With PBE, we obtain for the (0 1 0) facet of ordered Sn0.5Si0.5O2 (Cmmm) (film thickness 13.0 Å) an IP of 7.26 eV.